r2SCAN on HSE06 geometries predicts that a complex of a N substitutional on O and a Cl substitutional on O in baddeleyite (ZrO2) (charge +3, spin 1/2, on the O site with 3 Zr at a mean 2.09 Å and the O site with 3 Zr at a mean 2.09 Å, about C1 symmetry, nucleus: Zr with 7 O at 2.07 to 2.29 Å, 3.02 Å from the atom with the most spin) has a ⁹¹Zr quadrupole coupling constant CQ of -39.9 MHz and a local spin population from Voronoi analysis of 0.007 electrons.
r2SCAN on HSE06 geometries predicts that a Sb substitutional on Hf in ordered Hf0.5Zr0.5O2 (space group #7) (polar orthorhombic phase, Hf and Zr in alternate (001) planes, charge 0, spin 1/2, about C1 symmetry, nucleus: Zr with 7 O at 2.05 to 2.31 Å, 3.6 Å from the atom with the most spin) (remark: this charge is never the stable one) has a ⁹¹Zr quadrupole coupling constant CQ of -21.6 MHz and a local spin population from Voronoi analysis of 0.007 electrons.
PBEsol on HSE06 geometries gives a complex of a N substitutional on O and a La substitutional on Zr in ZrSiO4 (space group #141) (charge +1, spin 1/2, about C1 symmetry, nucleus: Zr with 8 O at 2.08 to 2.33 Å, 4.25 Å from the atom with the most spin) (remark: a lower, rearranged state exists) a ⁹¹Zr quadrupole coupling constant CQ of -30.6 MHz and a local spin population from Voronoi analysis of 0.007 electrons.